compound; system; theory; remark; infrared intensity I_⊥ (per cell, field perpendicular to the surface plane) [km/mol]
amorphous SiO2 slab bearing 4.1 OH per square nanometer of surface; "band of the Si-O stretch of OH bonded to Si (the lower in wavenumber of 2 such; one mode per cell) at the reacting site after the step O-H* + SiMe3(NC4H8) → O-SiMe2(NC4H8)* + CH4, A_cell = 1.5 nm²"; r2SCAN+rVV10; "not checked against measurements; one small patch, and a learned potential made the glass; the product may have lower forms"; 4.3